Computed values

Compound  Space group  System  Theory  Remark  Result
Cs2PtI2Br2  Pmm2  -  DFT-PBEsol  -  me* 0.72 m_0
CoCuSn3  P63mc  -  MACE-MPA-0 (machine-learned potential)  -  atomic volume 19.9 Å^3/atom
ScPdGa4  P21/m  neutral V_Pd defect, 24 atoms per supercell  hybrid DFT (HSE06)  -  electronic density of states near the Fermi level (within about 0.4 eV) 0.264 states/eV per atom
alpha-divanadium pentoxide(1 0 0) surface  Pmmn  3.5-Å-thick slab  SG4  -  ionization energy 7.54 eV
TiSi5C6  R3  neutral C_Si defect (site 1 of 3), 48-site supercell, all Δμ = 0 relative to the elemental phases  MACE-MPA-0 (machine-learned potential)  -  ΔEf 4.20 eV
Fe2Hf3Si4  C2/m  neutral Fe_Si defect (next to 1 Fe and 2 Si), 36 atoms per supercell  hybrid DFT (HSE06)  -  degree of spin polarisation around EF -14.06 %; maximum local spin moment 2.538 Bohr magnetons
Fe3Al2Si3  P-1  Sb substituting for Al (15-fold site), 1 in 8  AK13  doubtful  cell spin magnetic moment 1.996 Bohr magnetons; maximum local spin moment 0.983 Bohr magnetons
Au2Al  Cmc21  neutral V_Au defect (9-fold site), 36 atoms per supercell  hybrid DFT (HSE06)  -  electronic density of states near the Fermi level (within about 0.4 eV) 0.251 states/eV per atom
Mg2TaPt3(1 0 1) surface  P4/mmm  11.1-Å-thick slab  r²SCAN+SOC  -  workfunction 4.24 eV
Ga5AlAs6  P31m  neutral As vacancy (site 1 of 3), 36-atom cell, from the pure elements  DFT (LDA)  doubtful: it includes the strain energy of another functional's geometry  ΔEf 3.49 eV
Ge6TeSe5(0 1 0) surface  Cm  5.9-Å-thick slab  rev-vdW-DF2  doubtful: it includes the strain energy of another functional's geometry  surface energy γ 0.51 J m⁻²
Zn3CdHgSeTe4  Pm  -  DFT-PBEsol  -  enthalpy of formation -0.36 eV/atom
Sc4C2SSe  P-6m2  P substituting for C, 1 in 8  DFT-PBEsol  -  electronic density of states near the Fermi level (within about 0.4 eV) 0.172 states/eV per atom
RbCl2(1 0 0) surface  I4/mmm  6.7-Å-thick slab  HISS  doubtful: it includes the strain energy of another functional's geometry  surface energy γ 0.26 J m⁻²
Mn3InGaAl  Pm  -  BEEF-vdW  -  net magnetization 1.38 Bohr magnetons per atom
Mn3Al2B2(1 0 0) surface  Cmmm  5.7-Å-thick slab  DFT (r2SCAN)  -  workfunction 4.20 eV
YZn4Ga  Cmmm  -  DFT (LDA)  -  calculated band-gap energy 0.00 eV
La2Pd6Zn  P-3m1  (10-10) surface, 9.9 Å film  DFT (r2SCAN)  -  electronic density of states near the Fermi level (within about 0.2 eV) 0.340 states/eV per atom
Ti4GaS8  F-43m  Br substituting for S (3-fold site), 12.5% Br  AM05  -  electronic density of states near the Fermi level (within about 0.4 eV) 0.678 states/eV per atom
SrLa2Sn2(1 0 0) surface  P4/mbm  13.5-Å-thick slab  DFT (LDA)  -  workfunction 3.77 eV
La2YLu3O9  P3m1  Ba_Lu defect (site 2 of 3), 1/9 substitution  r²SCAN+D3(BJ)  -  cell spin magnetic moment 1 Bohr magnetons; maximum local spin moment 0.175 Bohr magnetons
CaHg2  P6/mmm  (11-20) surface, 9.8 Å film  BLYP  doubtful  electronic density of states near the Fermi level (within about 0.2 eV) 0.608 states/eV per atom
ordered Mo0.75W0.25Pt2  Immm  -  EAM (force field)  -  G_VRH 46.91 GPa; polycrystalline Young's modulus (Hill) 130.8 GPa; max. Γ phonon freq. (computed cell) 226.1 cm-1; energy of mixing ΔE_mix (reference states: MoPt2 and WPt2, both in space group P6/mmm) -1.856 meV/atom; isotropic Poisson ratio (VRH) 0.394; longitudinal sound velocity vl (polycrystalline) 3.928 km s⁻¹
Ag8Cu  P-31m  -  MEAM (force field)  -  G_VRH 35.37 GPa; polycrystalline Young's modulus (Hill) 96.28 GPa; elastic tensor component C11 175.4 GPa; elastic tensor component C12 91.44 GPa; elastic tensor component C13 79.01 GPa; elastic tensor component C33 189.9 GPa